When ordered ZnS0.2Te0.8 in Imm2 is calculated with GW (G0W0@r²SCAN), the calculated smallest direct gap is 2.249 eV.